Computed values

- orthorhombic ordered AlP₀.₅As₀.₅ (Pmn2₁, no. 31), -1.2% uniaxial strain parallel to [010]: GFN1-xTB (tight binding) E_strain 0.884 meV per atom, uniaxial stress (+ tensile, − compressive) -1.094 GPa
- trigonal ordered Mg₂Sn₀.₅Si₀.₅O₄ (P3m1, no. 156), -2% uniaxial strain parallel to [11̄00]: PET-OMAD-S (machine-learned potential) E_strain 1.545 meV per atom, uniaxial stress (+ tensile, − compressive) -2.403 GPa
- tetragonal MoPd₄ (I4/m, no. 87), ε_biax = +2% in the (001) plane: MACE-MPA-0 (machine-learned potential) E_strain 6.740 meV per atom, half-trace of the in-plane stress tensor (compression negative) 3.373 GPa
- tetragonal Ni₂AuZn (I4/mmm, no. 139), ε_biax = -1.5% in the (001) plane: PET-OMat-S (machine-learned potential) E_strain 1.963 meV per atom, half-trace of the in-plane stress tensor (compression negative) -1.516 GPa
- TiHf2VO8 (C222), +2% biaxial strain in the (100) plane, other dimensions held: CHGNet 0.3.0 (machine-learned potential) E_strain 10.76 meV per atom, half-trace of the in-plane stress tensor (compression negative) 6.577 GPa
- Mg2ZrPbO6 (R3), +3% biaxial strain in the (0001) plane, other dimensions held: SCAN E_strain 23.73 meV per atom, half-trace of the in-plane stress tensor (compression negative) 10.52 GPa
- Ga2AlAs3 (I-4m2), +1.2% biaxial strain in the (001) plane: GFN1-xTB (tight binding) E_strain 1.641 meV per atom, half-trace of the in-plane stress tensor (compression negative) 0.907 GPa
- tetragonal Sr₂SnO₄ (P4₂/ncm, no. 138), ε_biax = +1.2% in the (001) plane: rigid-ion Morse (force field) (remark: doubtful) E_strain 2.677 meV per atom, half-trace of the in-plane stress tensor (compression negative) 2.260 GPa
- Sr2GaP2O8F2 (P21/c), +1.5% biaxial strain in the (001) plane: r2SCAN+D3(BJ)-ATM E_strain 2.723 meV per atom, half-trace of the in-plane stress tensor (compression negative) 2.233 GPa
- tetragonal ordered Ge₀.₅Si₀.₅O₂ (P4̄2₁m, no. 113), ε_biax = +0.8% in the (001) plane: PET-OMAD-S (machine-learned potential) E_strain 1.411 meV per atom, half-trace of the in-plane stress tensor (compression negative) 3.198 GPa
- MoPd8 (I4/mmm), +1.5% biaxial strain in the (001) plane: r²SCAN E_strain 3.940 meV per atom, half-trace of the in-plane stress tensor (compression negative) 2.621 GPa
- orthorhombic Au₃Ag₄ (Immm, no. 71), +0.75% uniaxial strain parallel to [100]: SevenNet-l3i5 (machine-learned potential) E_strain 0.202 meV per atom, uniaxial stress (+ tensile, − compressive) 0.452 GPa